{"compound": "4H-SiC", "system": "pair made of a Sc substitutional on Si and a Be substitutional on Si (Sc_Si–Be_Si), 4H polytype, charge 0, spin 1/2, on the quasi-cubic site of Si and the quasi-cubic site of Si, about C1 symmetry, nucleus: Be with 4 C at 1.76 to 1.91 Å, part of the defect, 1.91 Å from the atom with the most spin", "method": "PBEsol on HSE06 geometries", "remark": "the sign means little, as η is near 1", "quadrupole coupling eQVzz/h of ⁹Be [MHz]": 1.35}